crystal, space group, case, functional, result
Ba₅Bi₂OS, "P4/mmm, no. 123", -, DFT (PBEsol), lowest optical-branch frequency at the BZ center (negative for an imaginary mode) -93.92 cm⁻¹
Sn₂STe, "R-3m, no. 166", -, PET-OMAD-S (machine-learned potential), lowest optical-branch frequency at the BZ center (negative for an imaginary mode) 15.64 cm⁻¹
ilmenite-type zinc metasilicate, "R-3, no. 148", -1.5% uniaxial strain along [1-100], DFT (PBEsol), lowest optical-branch frequency at the BZ center (negative for an imaginary mode) 142.0 cm⁻¹
TiW₂O₈, "C2/m, no. 12", -, rVV10, lowest optical-branch frequency at the BZ center (negative for an imaginary mode) 54.88 cm⁻¹
In2AlPSb2, Cm, at 1 GPa, HSE06 hybrid DFT, lowest optical-branch frequency at the BZ center (negative for an imaginary mode) 52.10 cm⁻¹
high-pressure clinoenstatite (magnesium metasilicate), "C2/c, no. 15", -1.5% biaxial strain in the (001) plane, PET-OMat-S (machine-learned potential), lowest optical-branch frequency at the BZ center (negative for an imaginary mode) 157.2 cm⁻¹
Sn₃Si₂, "Imm2, no. 44", -1% uniaxial strain along [010], r2SCAN meta-GGA, lowest optical-branch frequency at the BZ center (negative for an imaginary mode) 39.34 cm⁻¹
YPd₂Ge₂, "I4/mmm, no. 139", "+1% uniaxial strain along [100], other dimensions held", r2SCAN meta-GGA, lowest optical-branch frequency at the BZ center (negative for an imaginary mode) 72.52 cm⁻¹
LiCa₂AgBr₆, "R3, no. 146", -, DFT (PBEsol), lowest optical-branch frequency at the BZ center (negative for an imaginary mode) 44.68 cm⁻¹
Rb₂LuSbTe₄, "P2/m, no. 10", -, r2SCAN meta-GGA, "lowest optical-branch frequency at the BZ center (negative for an imaginary mode) 40.88 cm⁻¹; relative permittivity εr (electronic contribution, averaged over directions) 8.132; isotropically averaged refractive index n(λ → ∞) 2.852"
Ta₃MoCo₂, "Fmm2, no. 42", -, DFT (PBEsol), lowest optical-branch frequency at the BZ center (negative for an imaginary mode) 100.5 cm⁻¹
La₂NiAg, "R3m, no. 160", -, PET-OMat-S (machine-learned potential), lowest optical-branch frequency at the BZ center (negative for an imaginary mode) 64.76 cm⁻¹